{"formula": "HfTi2N3", "sg": "P-3m1", "case": "(10-10) surface, 8.0 Å film", "xc": "GGA-PBE", "mean NN distance [Å]": 2.033, "extent of the slab's atomic coordinates along the surface normal [Å]": 6.821, "shortest nearest-neighbor distance [Å]": 1.953}